Calculated properties

Compound & Symmetry & Case & Functional & Remark & Result \\
\hline
ReMoS$_{4}$ & P-6m2, hexagonal & 1.5 GPa & LDA & - & DOS near E$_{F}$ (about ±0.2 eV) 0.522 states/eV per atom \\
HfZrTi2Si4 & Pm & +2.25% biaxial strain in the (010) plane, other dimensions held & GGA-PBEsol & - & DOS near E$_{F}$ (about ±0.2 eV) 0.317 states/eV per atom; strain energy E$_{s}$ 16.25 meV atom⁻¹; average in-plane stress (tensile positive) 7.301 GPa \\
NiTi$_{2}$HfSi$_{4}$ & Pm, monoclinic & -2% biaxial strain parallel to (010) & GGA-PBE & - & DOS near E$_{F}$ (about ±0.2 eV) 0.515 states/eV per atom \\
AgMo & Cmmm, orthorhombic & - & vdW-DF2 & doubtful: it relaxed to a cell whose proportions differ from the given one's by over 8% & DOS near E$_{F}$ (about ±0.2 eV) 0.831 states/eV per atom; average Fermi velocity 4.937 10⁵ m/s \\
VNb$_{3}$C$_{2}$N$_{2}$ & Cm, monoclinic & -1% uniaxial strain parallel to [001] & GGA-PBEsol & - & DOS near E$_{F}$ (about ±0.2 eV) 0.577 states/eV per atom; strain energy E$_{s}$ 1.275 meV atom⁻¹; tension-positive uniaxial stress -3.753 GPa \\
ordered Ga$_{0.25}$Al$_{0.75}$ & C2/m, monoclinic & +3% biaxial strain parallel to (001) & revPBE & - & DOS near E$_{F}$ (about ±0.2 eV) 0.396 states/eV per atom; strain energy E$_{s}$ 9.591 meV atom⁻¹; average in-plane stress (tensile positive) 3.012 GPa \\
IrLaP & I4$_{1}$md, tetragonal & - & GGA-PBEsol & - & DOS near E$_{F}$ (about ±0.2 eV) 0.621 states/eV per atom \\
GaTlSeTe & P4mm, tetragonal & 8 GPa & SCAN & - & DOS near E$_{F}$ (about ±0.2 eV) 0.359 states/eV per atom; average Fermi velocity 9.289 10⁵ m/s \\
CdAlZr$_{4}$ & P-6m2, hexagonal & - & GGA-PBE & - & DOS near E$_{F}$ (about ±0.2 eV) 0.854 states/eV per atom \\
MoTaSe$_{4}$ & - & two-dimensional (2D) nanosheet, uniaxially strained in-plane by -1%, normal to a shortest lattice vector & LDA & - & DOS near E$_{F}$ (about ±0.2 eV) 0.619 states/eV per atom; strain energy E$_{s}$ 1.002 meV atom⁻¹; uniaxial stress as force per unit width (positive for tension) -0.961 N/m \\
Cu6AlGe & Pmm2 & +1% biaxial strain in the (100) plane & PBE+D3 & - & DOS near E$_{F}$ (about ±0.2 eV) 0.272 states/eV per atom \\
AlAg & R-3m, rhombohedral & starting from the CuPt-type structure & GGA-PBE & - & DOS near E$_{F}$ (about ±0.2 eV) 0.359 states/eV per atom; total energy with respect to the Cmmm structure -50.88 meV atom⁻¹ \\
CuRh & Pmma, orthorhombic & +1.2% uniaxial strain parallel to [010] & GGA-PBEsol & - & DOS near E$_{F}$ (about ±0.2 eV) 1.335 states/eV per atom; average Fermi velocity 2.485 10⁵ m/s; spin polarisation near the Fermi level -10.52 %; highest spin moment of any atom 0.625 μB \\
ordered Sr$_{0.5}$Ca$_{0.5}$RuO$_{3}$ & I-42m, tetragonal & 12 GPa & LDA & - & DOS near E$_{F}$ (about ±0.2 eV) 0.803 states/eV per atom; spin polarisation near the Fermi level -10.87 %; highest spin moment of any atom 0.524 μB \\
Sn$_{4}$AgAuPd$_{4}$ & Pm, monoclinic & - & GGA-PBE & - & DOS near E$_{F}$ (about ±0.2 eV) 0.347 states/eV per atom \\
GaCuCoSb & Pmc2$_{1}$, orthorhombic & - & PW91 & - & DOS near E$_{F}$ (about ±0.2 eV) 0.340 states/eV per atom \\